Q: What does OFR2 give for GaZn2Rh6Hf3 (Immm) (remark: doubtful: it includes the strain energy of another functional's geometry)?
A: The excess enthalpy over a mechanical mixture of Fm-3m HfRh2Zn and Fm-3m HfRh2Ga is -4.600 meV per atom.